Compound  Symmetry  Case  Functional  Remark  Result
ordered HfGeSe0.5S0.5  P4mm  -  r2SCAN+SOC  -  V/N 18.1 Å³ per atom
Li-Ti-Rh-Pb compound LiTiRhPb  F-43m  under 10 GPa  GGA-PBEsol  -  calculated minimum direct energy gap 1.492 eV
In3Ga2AlP6  Pmm2  -  PET-OMat-S (machine-learned potential)  -  lowest zone-center optical phonon frequency (negative if imaginary) 51.36 cm^-1; directionally averaged lattice thermal conductivity κ_L at 300 K 27.49 W m⁻¹ K⁻¹; mean phonon thermal conductivity κ_ph at 300 K, excluding phonon-isotope scattering 27.83 W m⁻¹ K⁻¹
MgZrIrNi  F-43m  -  RPA@r2SCAN  -  ΔH_f -0.56 eV per atom
Ru-Ni compound RuNi  R-3m  -  optB86b-vdW  -  V/N 12.2 Å³ per atom
Na2Pt2P2SO7  Cm  -  GGA-PBEsol  doubtful: the cell and its end members may not have kept one structure  formation energy referenced to the I4/mcm phases of NaPtPS4 and NaPtPO4 10.61 meV/atom
Sc-Ag-Zn-Al compound ScAgZnAl  F-43m  -  DFT-LDA  -  ν (Hill average) 0.337; polycrystalline P-wave velocity 5.089 km/s; polycrystalline transverse sound velocity 2.522 km/s; elastic Debye temperature θ_D 334.5 K
ScPO4  Cmmm  -  PET-OMAD-S (machine-learned potential)  -  shear modulus (VRH average) 130.1 GPa; VRH-averaged elastic modulus E 326.0 GPa; ν (Hill average) 0.253; polycrystalline P-wave velocity 9.847 km/s; polycrystalline transverse sound velocity 5.662 km/s; elastic Debye temperature θ_D 882.6 K